1. MgTa2Zr [P4mm]: r²SCAN-L DOS within ~0.2 eV of EF 0.987 states/eV per atom
2. Rh3Pt [#139]: r²SCAN+SOC DOS within ~0.2 eV of EF 1.393 states/eV per atom, Fermi velocity averaged over the Fermi surface 3.893 10⁵ m/s